Calculated properties

## single Pt atom adsorbed on the Cu(110) surface at a biaxial tensile strain of 3%
transition-state theory on r2SCAN+rVV10 results
remark: not checked against measurements; the adatom is metastable, as it's lower once it enters or rearranges the surface
surface-diffusion hop rate per path, lowest-barrier direction, 25 °C: 11000 s⁻¹
surface-diffusion hop rate per path, lowest-barrier direction, 100 °C: 510000 s⁻¹
surface-diffusion hop rate per path, lowest-barrier direction, 250 °C: 3.8e+07 s⁻¹
surface-diffusion hop rate per path, lowest-barrier direction, 400 °C: 4.1e+08 s⁻¹